{"formula": "La2O2Te", "sg": "P63/mmc", "xc": "r²SCAN", "electron eff. mass (ab plane) [m_0]": 0.77, "m_e* along c [m_0]": 0.78}
{"formula": "BaAgBSe3", "sg": "C2/m", "xc": "r2SCAN+rVV10", "Bader volume averaged over Ag sites [Å^3]": 22.4, "Bader volume averaged over Ba sites [Å^3]": 27.5, "Bader volume averaged over B sites [Å^3]": 7.9, "Bader volume averaged over Se sites [Å^3]": 31.5}
{"formula": "rock salt YSb", "xc": "r2SCAN+rVV10", "D(E_F) with spin-orbit interaction [per eV per atom]": 0.11}
{"formula": "Ba2BiPuO6", "sg": "C2/m", "xc": "r2SCAN+U", "calculated lowest direct bandgap [eV]": 1.65, "calculated band gap with SOC [eV]": 1.50}
{"formula": "LiCuMgF6", "sg": "P42nm", "xc": "r²SCAN", "convex hull distance ΔE_hull [meV atom⁻¹]": 0.0, "E_coh [eV per atom]": 4.13, "density [g cm⁻³]": 3.71}
{"formula": "Tl3CeDy2S6", "sg": "C2/m", "xc": "r2SCAN+rVV10", "formation energy [eV per atom]": -1.71}
{"formula": "SrBiBS4", "sg": "P2_1/m", "xc": "r2SCAN shifted to the HSE06 gap+SOC", "long-wavelength refractive index": 2.82, "high-frequency dielectric constant": 7.93, "refractive index at 589 nm": 3.36, "Δn (long-wavelength limit)": 0.094, "birefringence at 589 nm": 0.302, "photon energy at which the direct absorption coefficient reaches 1 μm⁻¹ [eV]": 2.22}
{"formula": "PuPt4Au", "sg": "F-43m", "xc": "r²SCAN", "average net Bader charge per Pu atom [e]": 1.76, "average net Bader charge per Pt atom [e]": -0.38, "average net Bader charge per Au atom [e]": -0.23}
{"formula": "CuInW2O8", "sg": "C2/c", "xc": "r²SCAN", "K/μ": 2.58, "longitudinal acoustic velocity [km/s]": 5.07, "transverse wave speed c_T [km/s]": 2.56, "mean sound speed [km/s]": 2.87, "Debye characteristic temperature [K]": 378, "κ_min [W/(m K)]": 1.1}
{"formula": "Na4CdP2", "sg": "R-3m", "xc": "r2SCAN+rVV10", "pressure derivative of the band gap [meV/GPa]": 73.2, "calculated V(dE_g/dV) [eV]": -1.94, "calculated direct-gap volume deformation potential a_V [eV]": -2.09, "K [GPa]": 26.5}
{"formula": "orthorhombic URe2", "xc": "r²SCAN", "Bader volume averaged over U sites [Å^3]": 18.8, "Bader volume averaged over Re sites [Å^3]": 17.9}
{"formula": "Ca2MgSnCl8", "sg": "P2/m", "xc": "r2SCAN+rVV10", "Mg NQCC (absolute value) [MHz]": 2.12, "position of the highest-frequency peak in the magnesium NQR spectrum [MHz]": 0.612, "principal component of the electric field gradient at the tin site [×10²¹ V/m²]": 3.78, "electric field gradient asymmetry η at the tin nucleus": 0.26}
{"formula": "Rb2PuI4Br2", "sg": "C2/m", "xc": "r2SCAN+rVV10 shifted to the HSE06 gap", "n (λ = 589 nm, E at 53° to a)": 2.11, "589 nm refractive index for polarization 14° off the c-axis": 2.26, "refractive index at 589 nm for light polarized at 7° to b": 2.53}
{"formula": "Fe2HfSnO6", "sg": "P1", "xc": "r2SCAN+U", "convex hull distance ΔE_hull [meV atom⁻¹]": 35, "density [g cm⁻³]": 7.20, "SOC-corrected formation energy [eV per atom]": -2.299}
{"formula": "CsFeAsF6", "sg": "C2", "xc": "r2SCAN+U", "magnetization M [μB/atom]": 0.44}
{"formula": "KNaPuCl6", "sg": "P-31c", "xc": "r2SCAN+U", "occupation n_3p per K atom": 6.0, "mean energy of the filled potassium 3p states measured from the valence band edge [eV]": -11.27, "occupation n_6d per Pu atom": 2.2, "occupation n_5f per Pu atom": 4.8, "mean energy of the filled plutonium 5f states measured from the valence band edge [eV]": -1.46, "occupation n_3p per Cl atom": 5.4}